crystal; system; theory; remark; result
bare (0001) face of low quartz (SiO2) terminated by siloxane groups; reaction MeOH → OMe* + H* (dissociative adsorption), 1.44 nm² supercell; RPBE//r²SCAN+rVV10; "r2SCAN+rVV10 missed its lab check on barriers; a higher saddle may lie on the way; may be largely strain; the saddle covers only part of the step; the saddle may be that of another motion"; "activation barrier (from the adsorbed state) 2.16 eV; transition-state energy (relative to the separated reactants) 2.23 eV"
Si(111) with a monolayer of H (one on each outermost Si atom); etch step (*Si)3Si• + CHF3(g) → (*Si)3SiF + CHF2(g) (the dangling bond taking F from CHF3), 1.15 nm² surface cell; HSE06-D3(BJ)//r²SCAN+rVV10 with a ωB97M-V cluster correction; "r2SCAN+rVV10 missed its lab check on barriers; semilocal DFT tends to lower or remove radicals' barriers"; "activation barrier (from the adsorbed state) 1.51 eV; transition-state energy (relative to the separated reactants) 1.38 eV; reverse barrier (from the adsorbed products) 1.82 eV; overall barrier (largest rise from any state to a later one, desorption included) 1.51 eV"
amorphous Al2O3 with 7.2 OH/nm²; "reaction [C6H6N]* + Mo(C6H6)2 → [C6H6N]Mo(C6H6)* + C6H6 at a full inhibitor layer of aniline (bound by aniline + OH* → C6H6N* + H2O; 4.5 per nm²), less one molecule per cell,, 1.11 nm² supercell"; optB88-vdW//r²SCAN+rVV10; "not checked against measurements; from a constrained structure, not a true saddle; one patch of a glass that a learned potential made; the slab has a lower form; the true top may be higher"; activation barrier (from the adsorbed state) 2.40 eV
m-HfO2(001) surface hydroxylated with 7.6 bridge-bonded OH per nm²; "reaction O-H* + Si2Cl6 → O-Si(SiCl3)Cl2* + HCl (first ligand exchange; SiCl3 = trichlorosilyl), 1.06 nm² surface cell"; RPBE//r²SCAN+rVV10; "r2SCAN+rVV10 missed its lab check on barriers; a higher saddle may lie on the way; a lower path may exist"; "activation barrier (from the adsorbed state) 1.11 eV; transition-state energy (relative to the separated reactants) 1.36 eV; reverse barrier (from an intermediate) 0.98 eV; overall barrier (largest rise from any state to a later one, desorption included) 1.90 eV"